Task: estimate the GGA-PBE result for a slab model of the (10-10) surface of NiCdSn2 (≈7-Å-thick layer with the outermost Sn substituted by Ga, indices in the ordered crystal's lattice basis).
Answer: computed electronic band gap 0.0 eV

Q: What does GGA-PBEsol give for RuNiGe2 (0 1 0) [No. 31] (film thickness 16.8 Å)?
A: The vacuum work function is 4.6 eV.

Q: What does revPBE give for Mn3Ir [No. 194]?
A: The DOS near E_F (about ±0.2 eV) is 1.067 states/eV per atom.

Q: What does GGA-PBEsol give for β-BiF3 (1 0 0) (film thickness 9.8 Å) (remark: doubtful: it includes the strain energy of another functional's geometry)?
A: The γ_surf is 0.5 J/m².